Calculated properties

| crystal | space group | case | method | remark | maximum atom-resolved spin moment [μ_B] |
|---|---|---|---|---|---|
| O₄VYb | No. 141 | - | SOGGA | 4f levels left out; 4f moments left out | 0.000 |
| Co₃MnSe₄ | No. 215 | - | HSE06 | - | 3.361 |
| MgMnSe₂ | No. 115 | - | SCAN+rVV10 | - | 4.432 |
| CoO₆RuSr₃ | No. 167 | - | SCAN+rVV10 | - | 2.596 |
| Cs₄O₄Rh | No. 12 | - | r²SCAN | - | 1.467 |
| Co₂Fe₃Ni(112̄0) slab | No. 156 | 3.7 Å film | HSE06 | not the ground state | 3.276 |
| Na2UF6 | P-3 | - | r²SCAN | - | 1.677 |
| BaFeO₆Te(112̄0) slab | No. 149 | 10.2 Å film | r2SCAN+rVV10 | - | 3.231 |
| NiO₃Tl(001) slab | No. 62 | 5.2 Å film | r²SCAN | - | 0.856 |
| F₈Ge₂V | No. 12 | - | LDA+U | - | 0.986 |
| antifluorite CoLi₆O₄ | - | - | PBEsol | - | 2.326 |
| Co₃GeNb₃Si₂ | No. 174 | - | PBEsol | - | 0.255 |